compound; space group; functional; remark; formation enthalpy [eV/atom]; measured
cubic CuAu; Pm-3m, no. 221; LDA; -; -0.05; CuAu (CuAu I, P4/mmm): formation enthalpy = -17.9 kJ/mol (298 K)
MgSc2HfO6; R-3; BLYP; -; -3.44; -
Ga5PN2Sb2; R3m; PBEsol; -; 0.07; -
tetragonal GaAg2O4; I4_1/a, no. 88; PBEsol; -; -0.59; -
tetragonal CuCd4; I4/mmm, no. 139; HSE06; -; 0.01; -
monoclinic PbSr4Te3Se2; Cm, no. 8; r²SCAN; -; -1.84; -
rhombohedral Mn3ZnTe4; R3m, no. 160; PBEsol; not the ground state; 0.02; -
γ-Sr2GeSe4; -; r2SCAN+SOC; doubtful: it includes the strain energy of another functional's geometry; -1.51; -
tetragonal ThHfI8; I-4m2, no. 119; r²SCAN; -; -1.30; -
rhombohedral InCsS2; R-3m, no. 166; LAK; -; -1.15; -
tetragonal Cd4MgTe5; I-4m2, no. 119; LDA; -; -0.44; -
GaAlNAs; Cc; HSE06; -; -0.60; -
cubic RbTlSe; F-43m, no. 216; HSE06; -; -0.72; -
Y2MnNi3Ge4; C222; PBEsol; -; -0.68; -
GaSbSSe2; P3m1; rVV10; -; -0.37; -
AgScZr2; Pmm2; SCAN; doubtful: it includes the strain energy of another functional's geometry; -0.13; -